Task: estimate the DFT (PBEsol) result for CoCu2Ni2 (R-3m).
Answer: net magnetic moment μ 0.5 μB/atom

Q: What does PBE+U give for CrCs2Ge3O9 (P-1)?
A: The net magnetic moment μ is 0.1 μB/atom.

Task: estimate the DFT (PBEsol) result for CHfSiV (R3m) (under 20 GPa).
Answer: net magnetic moment μ 0.1 μB/atom

Q: What does DFT (PBEsol) give for Co3Pd (P-6m2)?
A: The net magnetic moment μ is 1.3 μB/atom.

Q: What does DFT (PBEsol) give for Cl3FeRb (P63/mmc) ((0001) biaxial strain, ε = -2%)?
A: The net magnetic moment μ is 0.8 μB/atom.

Task: estimate the DFT (PBE) result for ilmenite-type manganese titanate ((0001) biaxial strain, ε = -4.5%).
Answer: net magnetic moment μ 0.0 μB/atom

Task: estimate the LAK result for PdPtSiV (Pmc21).
Answer: net magnetic moment μ 0.6 μB/atom

Q: What does PBE+U give for CrFe3O8Zn2 (R-3m)?
A: The net magnetic moment μ is 0.1 μB/atom.